Calculated properties

Formula  Functional  Root-mean-square displacement of Ti along one axis at 298 K [Å]  Root-mean-square displacement of Ni along one axis at 298 K [Å]  Root-mean-square displacement of Al along one axis at 298 K [Å]
G-phase Al$_{16}$Ni$_{7}$Ti$_{6}$  r2SCAN  0.086  0.069  0.069